First-principles data

| Compound | Space group | Theory | Shear modulus of elasticity [GPa] | Modulus of elasticity [GPa] |
|---|---|---|---|---|
| orthorhombic Bi2ZnV2O9 | Cmc21 | r2SCAN+rVV10 | 45 | 107 |
| tetragonal Sc4ZrN5 | I4/mmm | PBEsol | 173 | 414 |
| CaLa7Bi7TeO32 | P2 | r2SCAN | 51 | 134 |
| trigonal La2Pd2Se | P-3m1 | r2SCAN | 18 | 49 |